Simulation summary

Q: What does HISS give for N substituting for O near the a-HfO2/a-InGaZn4O7 interface (mixed Ga/Zn coordination (1 Ga, 2 Zn), 4.0 Å inside a-InGaZn4O7 from interface 2) (remark: one site in one model; a metastable level in HSE06; the glass itself may hold the carrier; includes a wider rearrangement of the stack; not converged with the cell's size; the same calculation in HSE06 missed its lab check)?
A: The defect level (+4/+3) above EV of a-InGaZn4O7 is 2.67 eV.

Task: estimate the DFT (r2SCAN) result for C substituting for O near the a-Al2O3/a-InGaZn4O7 interface (6.6 Å into the a-InGaZn4O7 from interface 1) (remark: one site in one model; one charge is only metastable; the glass itself may hold the carrier; includes a wider rearrangement of the stack; the same calculation in HSE06 missed its lab check).
Answer: defect level (+2/-2) above EV of a-InGaZn4O7 1.71 eV, defect level (+1/0) above EV of a-InGaZn4O7 1.38 eV and defect level (0/-1) above EV of a-InGaZn4O7 1.64 eV